Computed values

r2SCAN ΔSCF run on hexagonal germanium oxide, P_{Ge}–V_{Ge} center, charge -3, atom: Ge with 5 O at 1.80 to 1.90 Å and 1 Ge at 2.68 Å, 1.9 Å from the defect (remark: such values missed their lab check) finished: Ge 2p core-electron binding energy shift (ΔCEBE) relative to the pristine lattice = -2.07 eV, initial-state contribution to the Ge 2p core-level shift relative to the perfect crystal = -1.99 eV, ΔEB(Ge 2p) due to final-state effects (vs. the pristine host) = -0.08 eV
r2SCAN ΔSCF run on diamond-cubic Ge (Fd-3m), In on Ge's site next to N on Ge's site, at the measured lattice, charge 0, atom: Ge with 1 N at 2.06 Å and 3 Ge at 2.48 to 2.52 Å, 2.1 Å from the defect (remark: such values missed their lab check; one k-point can split like atoms by about 0.3 eV; less sure, as charge may have moved towards the hole) finished: Ge 2p core-electron binding energy shift (ΔCEBE) relative to the pristine lattice = 0.63 eV, ΔEB(Ge 2p) due to final-state effects (vs. the pristine host) = 0.09 eV
r2SCAN ΔSCF on HSE06 geometries run on GeO2-on-germanium system with (001) substrate orientation, Ge atom (bonded to 3 Ge at 2.46 to 2.52 Å; 0.0 Å from the defect's centre; 0.6 Å into the Ge from the interface) at a Ge dangling bond (backed by three Ge) (charge -1; 0.6 Å into the Ge from the interface) in a stack (remark: atoms' shifts narrowly missed their lab check; one small model of the interface) finished: EB(Ge 2p, with defect) − EB(Ge 2p, same atom without defect) = -0.96 eV